hexagonal Y₃RhPt₂Zn₃ (space group P6̄2m, no. 189) by r2SCAN → EFG tensor eigenvalue V_zz for Y 2.19 ×10²¹ V/m², η_Q(Y) 0.27, EFG tensor eigenvalue V_zz for Zn 1.97 ×10²¹ V/m², η_Q(Zn) 0.69, modulus of the zinc nuclear quadrupole coupling e²Qq/h 5.82 MHz, highest Zn NQR frequency 1.62 MHz
monoclinic Rb₃AgCu₂Cl₈ (space group C2/m, no. 12) by r2SCAN+U+rVV10 → EFG tensor eigenvalue V_zz for Ag -4.76 ×10²¹ V/m², η_Q(Ag) 0.41, EFG tensor eigenvalue V_zz for Cu -13.5 ×10²¹ V/m², η_Q(Cu) 0.50, modulus of the copper nuclear quadrupole coupling e²Qq/h 72.1 MHz, highest Cu NQR frequency 37.5 MHz